Computed values

Formula & Space group & Case & Method & r$_{min}$(Ni–Se), charge state q = 0 [Å] & Δr(Ni) from the lattice site, q = 0 [Å] \\
\hline
ordered Mg$_{0.125}$Zn$_{0.875}$Se & F-43m & $\mathrm{Ni_{Zn}}$, an ordered alloy, on the 24g site with 4 Se neighbours at a mean 2.46 Å & DD-RSH-CAM & 2.46 & 0.08 \\